Simulation summary

elementary step cyclo[CH(SiCl2)CHCHCHCH]_ads → Cp_ads + SiCl2_ads at the silicon/titanium-terminated Ti5Si3(0001) surface / r2SCAN+rVV10//rev-vdW-DF2 (remark: the same calculation in rev-vdW-DF2 missed its lab check; run without spin, with rev-vdW-DF2's change with spin added; the program warned about an electronic state; the saddle has no imaginary mode on a rigid slab; the barrier may be too low, as DFT didn't follow the whole path) / activation barrier from the adsorbed reactant 0.15 eV
MnCl2(10-14), reaction Mn* + 2 Cl* + CH3SH(g) → Mn vacancy + MnCl(SCH3)(g) + HCl(g) at a top Mn atom (originally bonded to 5 Cl), 1.58 nm² cell / r2SCAN+rVV10 (remark: this method missed its lab check on which materials etch) / overall reaction energy per atom removed 3.54 eV
hafnium(IV) oxide, oxygen recoil atom, monoclinic (baddeleyite), β = 99° with a < b < c, 4-coordinated by Hf, N = 192, T = 0 K, recoil roughly 3° off a bond, away from that neighbour, 43° from the direction to a bonded neighbour, 129° from the c axis, 0.9 Å miss distance from the O atom 3.7 Å ahead, one trajectory, recoil energy 35.7 eV / r2SCAN molecular dynamics / potential energy over the perfect crystal's (at 2.71 fs) 2.24 eV / potential energy over the perfect crystal's (at 3.81 fs) 4.21 eV / potential energy over the perfect crystal's (at 5.49 fs) 7.78 eV / potential energy over the perfect crystal's (at 8.5 fs) 11.22 eV / potential energy over the perfect crystal's (at 12.46 fs) 10.70 eV / potential energy over the perfect crystal's (at 18.64 fs) 12.88 eV
reaction cod* → cyclo[CH2CH2CHCHCH2CHCHCH]* + H* on Al/Cu-terminated η2-CuAl(001) (axes b < c < a), cod: 1,5-cyclooctadiene / harmonic transition-state theory on rev-vdW-DF2 (remark: this method missed its lab check on barriers) / log10 of the forward rate constant in s⁻¹ (200 °C) 4.1 / log10 of the forward rate constant in s⁻¹ (300 °C) 5.5 / log10 of the forward rate constant in s⁻¹ (400 °C) 6.5 / log10 of the backward rate constant in s⁻¹ (300 °C, per site at unit coverages) 6.8 / log10 of the reaction probability per collision from the gas (300 °C) -0.7
uncoated rutile-phase TiO2(110), ordered monolayer of the carboxylic acid C13H23F3O2 (R-COOH → RCOO* + H*, R = 12,12,12-trifluorododecyl, H* on a surface anion), 3.49 molecules/nm², 2 per cell / rev-vdW-DF2 (remark: this kind of calculation missed its lab check; sensitive to the slab's thickness; such changes were mostly too negative) / change in work function on coating (the step in the vacuum level, with no band bending) -0.63 eV
hydroxylated wurtzite ZnO(0001), with 5.6 bridging OH per nm², O atom (bonded to H and O, and to Zn of the surface; donating an H bond to O; one of 2 alike) of intact adsorbed H2O2, coverage 0.92 per nm² / r2SCAN ΔSCF on r2SCAN+rVV10 geometries (remark: the slab has an unscreened polarization field; the slab's own field lowers the top's lines by roughly 0.2 eV against the substrate's; at best metastable, as a reacted form is lower; a bond of the surface opens) / initial-state part of the O 1s shift (relative to the substrate's own line) 1.60 eV
wurtzite GaN (space group P63mc), F on N's site next to Mn on Ga's site, charge +2, spin 2, about Cs symmetry, nucleus: F with 3 Ga at 2.17 to 2.22 Å and 1 Mn at 2.29 Å, part of the defect, 2.29 Å from the atom with the most spin / HSE06 hybrid DFT / net spin on the atom (in its Voronoi cell) 0.054 electrons / net s spin on the atom (in its PAW sphere) 0.003 electrons / net p spin on the atom (in its PAW sphere) 0.024 electrons
CH3CH2I(a) → CH2CH2I(a) + H(a) on the Ru(0001) surface with a preadsorbed chlorine density of 5.9 atoms/nm², 1.02 nm² surface supercell / harmonic transition-state theory on rev-vdW-DF2 (remark: this method missed its lab check on clean surfaces' barriers; the barrier may be too high, as the path starts above the reactants' lowest state; any barrier to entering the layer is left out) / log10 of the reaction probability per collision from the gas (300 °C, if the layer doesn't block it) -3.5